lithium metasilicate in Cmc2$_1$, #36, wavelength: 193, thickness: 2000, diameter: 50, bias: 3, gap: HSE06, bands: semilocal, hole mobility: 1 / a photodiode's simulation (drift-diffusion from r²SCAN and HSE06, with an input set by hand) (remark: with an input set by hand) / QE (λ = 193 nm) 0.00 % / bandwidth-efficiency product (BEP) 0.00 GHz